DFT results

r2SCAN+rVV10 gives a surface O atom (bonded to Zn, and to Ti of the adsorbate; accepting an H bond from O; 0.1 Å below the adsorbate-free surface's top heavy atom) beside the adsorbed product of the step O-H* + TiCl4 → O-TiCl3* + HCl on hydroxylated wurtzite ZnO(10-10), with 3.0 terminal OH, 3.0 bridging OH and 3.0 H2O per nm² (coverage 0.75 per nm²) (remark: the product may have lower forms) an oxygen–zinc bond length of 1.94 angstrom, an O(surface)-Ti(adsorbate) bond distance of 1.71 angstrom and a H···acceptor distance of the hydrogen bond accepted from O of 1.86 angstrom.